Calculated properties

Formula & Symmetry & Case & Functional & Remark & Result \\
\hline
substitutional W on the Ru sublattice at the Σ7 (321)/[$\bar{1}$11] STGB in CsCl-type RuAl & - & one solute atom per 1.00 nm² & r2SCAN & not checked against measurements; the host has moments that may be an artifact & Rice-Wang change in the work of separation per solute atom (negative if embrittling) (solute at its most stable site on either fracture surface) -0.31 eV; change in the work of separation per area (solute at its most stable site on either fracture surface) -0.05 J/m²; free-surface segregation energy from a substitutional site in bulk RuAl (negative if bound) (solute at its most stable site on either fracture surface) -0.87 eV \\
amorphous In-Ga-Zn oxide (In:Ga:Zn = 1:1:4) & - & Zn atom (bonded to 4 O; 3.41 Å from the defect) at interstitial H (charge +1; as a hydroxyl; nearest metals Zn at 2.4 Å, In at 2.5 Å, Zn at 2.5 Å, In at 2.6 Å and Zn at 2.7 Å) & r2SCAN & such values missed their lab check; a learned potential made the glass; includes a lasting rearrangement of the glass & quadrupole coupling C_Q of ⁶⁷Zn -8.8 MHz; field-gradient asymmetry η 0.81 \\
*SiF$_{3}$CH$_{3}$ decomposition to *CH$_{3}$ + *SiF$_{3}$ over the Ni/Si-terminated (010) facet of NiSi (lattice constants b < a < c) & - & - & r2SCAN+rVV10//rev-vdW-DF2 & not checked against measurements & reaction energy (each species adsorbed separately) -0.86 eV \\
As dangling bond (backed by two Ga and one In) with added OH near the interface of Al2O3 on In0.5Ga0.5As(110) & - & 0.6 Å into the In0.5Ga0.5As from interface 1, the upper (110) face of In0.5Ga0.5As against Al2O3 & HSE06 & one site in one model; the defect moves or rebonds away from this site; the site was built around H, so may be tight; a lower structure may be missing; the passivant doesn't stay bonded at the defect; its depth differs with its charge; not checked against measurements & binding energy (positive if bound) relative to a free OH radical (charge -1 before and after) 3.19 eV; binding energy (positive if bound) relative to a free OH radical (Fermi level at the VBM of In0.5Ga0.5As) 3.18 eV; binding energy (positive if bound) relative to a free OH radical (Fermi level at mid-gap of In0.5Ga0.5As) 3.34 eV; binding energy (positive if bound) relative to a free OH radical (Fermi level at the CBM of In0.5Ga0.5As) 3.60 eV \\
encounter complex of MoI$_{4}$ and (CH$_{3}$)$_{3}$CNH$_{2}$ in the gas-phase protolysis yielding Mo((CH$_{3}$)$_{3}$CNH)I3 and HI & - & triplet & r2SCAN-D4//ωB97X-D3(BJ) & not checked against measurements & enthalpy at 298 K relative to the separated reactants -69.0 kJ/mol \\
SiH$_{2}$I$_{2}$* → SiH$_{2}$I* + I* on O-precovered, Si-terminated tetragonal WSi$_{2}$(112) (12.9 O/nm²) & - & 1.24 nm² cell & harmonic transition-state theory on r2SCAN+rVV10//rev-vdW-DF2 & the same calculation in rev-vdW-DF2 missed its lab check on clean surfaces' barriers; the surface itself rearranges; it may split as it lands; may include a further rebuilding of the surface; only an estimate, as no saddle converged & log10 of the forward rate constant in s⁻¹ (200 °C) -4.7; log10 of the forward rate constant in s⁻¹ (300 °C) -1.5; log10 of the forward rate constant in s⁻¹ (400 °C) 0.7 \\
TaN & P-62m & He trapped at a vacancy of Ta, the lowest of the inequivalent Ta sites, He next to 6 N and 2 Ta, including the vacancy's formation, He taken from He gas, removed Ta referred to the pure element & r2SCAN & not checked against measurements & solution energy (without zero-point energy) 4.08 eV; solution energy (with zero-point energy) 4.18 eV \\
IrO$_{2}$ (110) surface, no adsorbates & - & etch step *OH + *OH → *O + H2O(g) (H2O forming from OH and a neighbouring OH; once the site has reacted with 2 HCl), 1.20 nm² cell & rev-vdW-DF2//r2SCAN+rVV10 & not checked against measurements; a better way to the gas may need less; a structure isn't fully relaxed; its electronic state is in doubt & desorption energy of the gaseous product 1.94 eV \\